monoclinic ordered BaLaAgSe0.5S2.5 in #8
functional: r2SCAN
energy of formation: -1.90 eV per atom

rhombohedral KGeH3 in #160
functional: HSE06
energy of formation: -0.10 eV per atom